Simulation summary

r2SCAN+rVV10 predicts that SbAs2Se6 (C2/c) has an avg. Bader charge (Sb) of 1.03 e, an avg. Bader charge (As) of 0.57 e and an avg. Bader charge (Se) of -0.36 e.

DFT (r2SCAN) gives NaSb(CO3)(SO4) (P21) an avg. Bader charge (Na) of 0.92 e, an avg. Bader charge (Sb) of 2.05 e, an avg. Bader charge (C) of 2.33 e, an avg. Bader charge (S) of 4.06 e and an avg. Bader charge (O) of -1.34 e.